Calculations on an In atom (neighbours O at 2.13, 2.14, 2.17 and 2.38 Å; nearest metal Zn at 3.06 Å; 2.32 Å from the defect) with the most spin in its sphere at an O vacancy holding one H (charge 0; as H on metal; the missing O was bonded to 2 In and 2 Zn; nearest metals Zn at 1.9 Å, In at 2.3 Å, In at 2.3 Å, Zn at 2.5 Å and Zn at 3.1 Å) in amorphous multicomponent oxide with In, Ga and Zn cations in a mole ratio of 3:1:1 with r2SCAN (remark: not checked against measurements; a learned potential made the glass; it may ionize in a larger cell; this method's Ga and In couplings were 30 to 70% too small in two measured radicals; the isotropic part lacks core polarization; this form is never the stable one in HSE06) yield an isotropic ¹¹⁵In HFCC of 4504 MHz, a ¹¹⁵In hyperfine coupling tensor principal component (smallest in magnitude) of 4429 MHz, an intermediate-magnitude principal value of the ¹¹⁵In hyperfine tensor of 4433 MHz and a ¹¹⁵In hyperfine interaction along the principal axis of strongest coupling of 4648 MHz.
With HSE06 on r2SCAN geometries, we obtain for an In atom (neighbours O at 2.08, 2.11, 2.15, 2.17 and 2.20 Å; nearest metal Zn at 3.12 Å; 2.37 Å from the defect) at an O vacancy with one H 3.1 Å away (charge 0; as H on metal; the missing O was bonded to 1 In, 1 Ga and 2 Zn; the metals nearest to the vacant site are Zn at 1.9 Å, In at 2.2 Å, In at 2.4 Å, Ga at 2.7 Å and Ga at 3.4 Å) in amorphous multicomponent oxide with In, Ga and Zn cations in a mole ratio of 4:2:3 (remark: not checked against measurements; a learned potential made the glass; it may ionize in a larger cell; this method's Ga and In couplings were 30 to 70% too small in two measured radicals; the isotropic part lacks core polarization; this form is never the stable one in HSE06) an isotropic ¹¹⁵In HFCC of 171 MHz, a ¹¹⁵In hyperfine coupling tensor principal component (smallest in magnitude) of 167 MHz, an intermediate-magnitude principal value of the ¹¹⁵In hyperfine tensor of 168 MHz and a ¹¹⁵In hyperfine interaction along the principal axis of strongest coupling of 177 MHz.
Calculations on an In atom (neighbours O at 2.11, 2.12 and 2.18 Å; nearest metal Zn at 2.85 Å; 1.72 Å from the defect) with the most spin in its sphere at an O vacancy with one H 2.7 Å away (charge 0; as H on metal; the missing O was bonded to 1 In and 2 Zn; the metals nearest to the vacant site are In at 1.7 Å, Zn at 2.2 Å, Zn at 2.5 Å, Zn at 2.6 Å and Zn at 3.1 Å) in amorphous In-Zn oxide (In:Zn = 1:5) with r2SCAN (remark: not checked against measurements; a learned potential made the glass; this method's Ga and In couplings were 30 to 70% too small in two measured radicals; the isotropic part lacks core polarization; this form is never the stable one in HSE06) yield an isotropic ¹¹⁵In HFCC of 4153 MHz, a ¹¹⁵In hyperfine coupling tensor principal component (smallest in magnitude) of 4053 MHz, an intermediate-magnitude principal value of the ¹¹⁵In hyperfine tensor of 4054 MHz and a ¹¹⁵In hyperfine interaction along the principal axis of strongest coupling of 4352 MHz.
Calculations on an In atom (neighbours O at 2.09, 2.09, 2.15, 2.15 and 2.25 Å; nearest metal Ga at 2.88 Å; 4.61 Å from the defect) at an O vacancy holding one H (charge 0; as H on metal; the missing O was bonded to 2 In and 2 Zn; nearest metals Zn at 1.8 Å, Zn at 2.0 Å, Ga at 3.3 Å, In at 3.3 Å and In at 3.4 Å) in low-density amorphous InGaZnO<sub>4</sub> (5.24 g/cm³) with HSE06 on r2SCAN geometries (remark: not checked against measurements; a learned potential made the glass; it may ionize in a larger cell; this method's Ga and In couplings were 30 to 70% too small in two measured radicals; the isotropic part lacks core polarization; this form is never the stable one in HSE06) yield an isotropic ¹¹⁵In HFCC of 119 MHz, a ¹¹⁵In hyperfine coupling tensor principal component (smallest in magnitude) of 114 MHz, an intermediate-magnitude principal value of the ¹¹⁵In hyperfine tensor of 116 MHz and a ¹¹⁵In hyperfine interaction along the principal axis of strongest coupling of 128 MHz.
With HSE06 on r2SCAN geometries, we obtain for an In atom (neighbours O at 2.04, 2.06, 2.09 and 2.28 Å; nearest metal Zn at 3.19 Å; 1.94 Å from the defect) at an O vacancy with one H 2.3 Å away (charge 0; as H on metal; the missing O was bonded to 3 In; the metals nearest to the vacant site are In at 1.9 Å, In at 2.1 Å, In at 2.2 Å, In at 2.9 Å and In at 3.3 Å) in a-InZnO (In:Zn = 5:1) (remark: not checked against measurements; a learned potential made the glass; it may ionize in a larger cell; this method's Ga and In couplings were 30 to 70% too small in two measured radicals; the isotropic part lacks core polarization; this form is never the stable one in HSE06) an isotropic ¹¹⁵In HFCC of 1282 MHz, a ¹¹⁵In hyperfine coupling tensor principal component (smallest in magnitude) of 1230 MHz, an intermediate-magnitude principal value of the ¹¹⁵In hyperfine tensor of 1234 MHz and a ¹¹⁵In hyperfine interaction along the principal axis of strongest coupling of 1383 MHz.
With HSE06 on r2SCAN geometries, we obtain for an In atom (neighbours O at 2.11, 2.18, 2.20, 2.21, 2.25 and 2.64 Å; nearest metal Zn at 3.24 Å; 3.97 Å from the defect) at an O vacancy with one H 2.3 Å away (charge 0; as H on metal; the missing O was bonded to 4 In; the metals nearest to the vacant site are In at 1.9 Å, In at 2.3 Å, In at 2.6 Å, In at 2.8 Å and In at 3.5 Å) in amorphous multicomponent oxide with In, Ga and Zn cations in a mole ratio of 2:1:1 (remark: not checked against measurements; a learned potential made the glass; this method's Ga and In couplings were 30 to 70% too small in two measured radicals; the isotropic part lacks core polarization; this form is never the stable one in HSE06) an isotropic ¹¹⁵In HFCC of 58.3 MHz, a ¹¹⁵In hyperfine coupling tensor principal component (smallest in magnitude) of 57.2 MHz, an intermediate-magnitude principal value of the ¹¹⁵In hyperfine tensor of 57.4 MHz and a ¹¹⁵In hyperfine interaction along the principal axis of strongest coupling of 60.3 MHz.
Calculations on an In atom (neighbours O at 2.07, 2.15, 2.18, 2.20, 2.27 and 2.28 Å; nearest metal Ga at 3.20 Å; 6.24 Å from the defect) at an O vacancy holding one H (charge 0; as H on metal; the missing O was bonded to 3 In and 1 Ga; nearest metals Ga at 2.1 Å, In at 2.5 Å, In at 2.7 Å, In at 3.2 Å and In at 3.2 Å) in a-InGaO (In:Ga = 1:1) with r2SCAN (remark: not checked against measurements; a learned potential made the glass; this method's Ga and In couplings were 30 to 70% too small in two measured radicals; the isotropic part lacks core polarization; this form is never the stable one in HSE06) yield an isotropic ¹¹⁵In HFCC of 101 MHz, a ¹¹⁵In hyperfine coupling tensor principal component (smallest in magnitude) of 100 MHz, an intermediate-magnitude principal value of the ¹¹⁵In hyperfine tensor of 100 MHz and a ¹¹⁵In hyperfine interaction along the principal axis of strongest coupling of 104 MHz.
With r2SCAN, we obtain for an In atom (neighbours O at 2.06, 2.13, 2.14, 2.19, 2.26 and 2.53 Å; nearest metal Ga at 3.07 Å; 4.97 Å from the defect) at an O vacancy with one H 4.0 Å away (charge 0; as H on metal; the missing O was bonded to 2 In and 2 Ga; the metals nearest to the vacant site are In at 1.7 Å, Zn at 1.8 Å, Ga at 2.2 Å, Ga at 3.2 Å and Ga at 3.6 Å) in amorphous multicomponent oxide with In, Ga and Zn cations in a mole ratio of 2:3:1 (remark: not checked against measurements; a learned potential made the glass; it may ionize in a larger cell; this method's Ga and In couplings were 30 to 70% too small in two measured radicals; the isotropic part lacks core polarization; this form is never the stable one in HSE06) an isotropic ¹¹⁵In HFCC of 111 MHz, a ¹¹⁵In hyperfine coupling tensor principal component (smallest in magnitude) of 109 MHz, an intermediate-magnitude principal value of the ¹¹⁵In hyperfine tensor of 110 MHz and a ¹¹⁵In hyperfine interaction along the principal axis of strongest coupling of 114 MHz.
Calculations on an In atom (neighbours O at 2.11, 2.14, 2.20, 2.24 and 2.32 Å; H at 1.87 Å; nearest metal Ga at 3.02 Å; 1.87 Å from the defect) at an O vacancy with one H 2.5 Å away (charge 0; as H on metal; the missing O was bonded to 1 In and 3 Ga; the metals nearest to the vacant site are Ga at 1.8 Å, Ga at 2.0 Å, Ga at 2.3 Å, In at 2.6 Å and Ga at 3.2 Å) in a-InGaO (In:Ga = 1:2) with LAK on r2SCAN geometries (remark: not checked against measurements; a learned potential made the glass; the isotropic part lacks core polarization; this form is never the stable one in HSE06) yield an isotropic ¹¹⁵In HFCC of -56.5 MHz, a ¹¹⁵In hyperfine coupling tensor principal component (smallest in magnitude) of -51.0 MHz, an intermediate-magnitude principal value of the ¹¹⁵In hyperfine tensor of -58.3 MHz and a ¹¹⁵In hyperfine interaction along the principal axis of strongest coupling of -60.1 MHz.
Calculations on an In atom (neighbours O at 2.09, 2.10, 2.11 and 2.54 Å; nearest metal Ga at 3.17 Å; 1.84 Å from the defect) with the most spin in its sphere at an O vacancy with one H 3.9 Å away (charge 0; as H on metal; the missing O was bonded to 1 In and 2 Ga; the metals nearest to the vacant site are Ga at 1.8 Å, In at 1.8 Å, Ga at 2.3 Å, In at 3.3 Å and Ga at 3.5 Å) in a-InGaO (In:Ga = 1:5) with r2SCAN (remark: not checked against measurements; a learned potential made the glass; this method's Ga and In couplings were 30 to 70% too small in two measured radicals; the isotropic part lacks core polarization; this form is never the stable one in HSE06) yield an isotropic ¹¹⁵In HFCC of 2754 MHz, a ¹¹⁵In hyperfine coupling tensor principal component (smallest in magnitude) of 2682 MHz, an intermediate-magnitude principal value of the ¹¹⁵In hyperfine tensor of 2683 MHz and a ¹¹⁵In hyperfine interaction along the principal axis of strongest coupling of 2898 MHz.
With LAK on r2SCAN geometries, we obtain for an In atom (neighbours O at 2.12, 2.17, 2.19 and 2.52 Å; nearest metal Zn at 3.09 Å; 2.81 Å from the defect) with the most spin in its sphere at an O vacancy holding one H (charge 0; as H on metal; the missing O was bonded to 1 In, 1 Ga and 2 Zn; nearest metals Ga at 1.9 Å, Zn at 2.0 Å, Zn at 2.3 Å, In at 2.8 Å and Ga at 3.6 Å) in amorphous In-Ga-Zn oxide (In:Ga:Zn = 1:3:6) (remark: not checked against measurements; a learned potential made the glass; it may ionize in a larger cell; the isotropic part lacks core polarization; this form is never the stable one in HSE06) an isotropic ¹¹⁵In HFCC of 6101 MHz, a ¹¹⁵In hyperfine coupling tensor principal component (smallest in magnitude) of 6031 MHz, an intermediate-magnitude principal value of the ¹¹⁵In hyperfine tensor of 6033 MHz and a ¹¹⁵In hyperfine interaction along the principal axis of strongest coupling of 6238 MHz.
With HSE06 on r2SCAN geometries, we obtain for an In atom (neighbours O at 2.12, 2.14, 2.18, 2.21 and 2.25 Å; nearest metal In at 3.27 Å; 4.9 Å from the defect) at an O vacancy (charge +1; the missing O was bonded to 2 In, 1 Ga and 1 Zn; nearest metals Zn at 1.9 Å, Ga at 2.0 Å, In at 2.5 Å, In at 2.7 Å and Ga at 3.2 Å) in amorphous In-Ga-Zn oxide (In:Ga:Zn = 4:1:1) (remark: not checked against measurements; a learned potential made the glass; the structure isn't a minimum in HSE06; this method's Ga and In couplings were 30 to 70% too small in two measured radicals; the isotropic part lacks core polarization; this form is never the stable one in HSE06) an isotropic ¹¹⁵In HFCC of 33.5 MHz, a ¹¹⁵In hyperfine coupling tensor principal component (smallest in magnitude) of 31.2 MHz, an intermediate-magnitude principal value of the ¹¹⁵In hyperfine tensor of 31.6 MHz and a ¹¹⁵In hyperfine interaction along the principal axis of strongest coupling of 37.5 MHz.
With LAK on r2SCAN geometries, we obtain for an In atom (neighbours O at 2.09, 2.10, 2.11, 2.20 and 2.26 Å; nearest metal In at 3.24 Å; 5.76 Å from the defect) at an O vacancy holding one H (charge 0; as H on metal; the missing O was bonded to 2 Ga and 1 Zn; nearest metals Ga at 1.7 Å, Ga at 1.9 Å, Zn at 2.6 Å, Ga at 3.0 Å and Ga at 3.2 Å) in amorphous multicomponent oxide with In, Ga and Zn cations in a mole ratio of 1:2:1 (remark: not checked against measurements; a learned potential made the glass; it may ionize in a larger cell; the isotropic part lacks core polarization; this form is never the stable one in HSE06) an isotropic ¹¹⁵In HFCC of 158 MHz, a ¹¹⁵In hyperfine coupling tensor principal component (smallest in magnitude) of 155 MHz, an intermediate-magnitude principal value of the ¹¹⁵In hyperfine tensor of 156 MHz and a ¹¹⁵In hyperfine interaction along the principal axis of strongest coupling of 164 MHz.
With LAK on r2SCAN geometries, we obtain for an In atom (neighbours O at 2.10, 2.14, 2.15, 2.16 and 2.36 Å; nearest metal In at 3.23 Å; 3.93 Å from the defect) at an O vacancy with one H 3.6 Å away (charge 0; as H on metal; the missing O was bonded to 2 In and 2 Zn; the metals nearest to the vacant site are In at 1.9 Å, In at 2.2 Å, Zn at 2.3 Å, Zn at 2.5 Å and In at 3.5 Å) in amorphous In-Ga-Zn oxide (In:Ga:Zn = 1:1:4) (remark: not checked against measurements; a learned potential made the glass; it may ionize in a larger cell; the isotropic part lacks core polarization; this form is never the stable one in HSE06) an isotropic ¹¹⁵In HFCC of 42.3 MHz, a ¹¹⁵In hyperfine coupling tensor principal component (smallest in magnitude) of 41.0 MHz, an intermediate-magnitude principal value of the ¹¹⁵In hyperfine tensor of 41.2 MHz and a ¹¹⁵In hyperfine interaction along the principal axis of strongest coupling of 44.7 MHz.